| Formula | Space group | Case | Functional | Remark | Result |
|---|---|---|---|---|---|
| L10 NiFe | P4/mmm | - | DFT-PBE | - | energy of formation -0.1 eV per atom |
| BaSr$_{2}$Ti$_{3}$O$_{9}$ | P$\bar{3}$m1 | neutral Ti vacancy (site 1 of 2), periodic cell with 30 atoms | DFT-HSE06 | doubtful | calculated widest gap near the Fermi level 1.237 eV |